r2SCAN-D4//ωB97X-D3(BJ) gives the gas-phase ion-pair formation e⁻ + TiCl3(SMe) → TiCl3⁻ + SMe⁺ (rearranged) + e⁻ (remark: not checked against measurements) a 0 K thermochemical threshold energy of 9.05 eV.
CCSD(T)//ωB97X-D3(BJ) predicts that the gas-phase dissociative ionization e⁻ + GaMe3(OMe2) → GaMe2(OMe2) + CH3⁺ + 2 e⁻ (remark: not checked against measurements) has a 0 K thermochemical threshold energy of 13.18 eV.
ωB97M-V//ωB97X-D3(BJ) predicts that the gas-phase dissociative electron attachment e⁻ + TeCl(NEt2) → TeCl⁻ + NEt2 (remark: not checked against measurements) has a 0 K thermochemical threshold energy of -0.40 eV.
CCSD(T)//ωB97X-D3(BJ) gives the gas-phase dissociative electron attachment e⁻ + InMe2(SiMe3) → InMe2 + SiMe3⁻ (remark: not checked against measurements) a 0 K thermochemical threshold energy of 1.77 eV.